[r²SCAN+rVV10] Si(001)-(2×1)-H surface, neutral P atom on Si's site, cell cross-section 2.36 nm² parallel to the surface (remark: this method missed its lab check): E_seg, 9th → 6th layer (negative if favorable) = 0.01 eV, segregation energy from the ninth atomic layer to the top atomic layer, with that site's H gone to the gas as ½ H2 (negative if favourable) = -0.70 eV
[r²SCAN+rVV10] hydrogen-passivated silicon (001) 2×1 surface at −3.0% strain parallel to the surface, neutral Ge atom on Si's site, cell cross-section 2.22 nm² parallel to the surface (remark: this method missed its lab check): E_seg, 9th → 6th layer (negative if favorable) = 0.00 eV
[r²SCAN+rVV10] Cl-covered Si(001)-2×1, neutral C atom on Si's site, 2.36 nm² cell (remark: this method missed its lab check): E_seg, 9th → 6th layer (negative if favorable) = -0.03 eV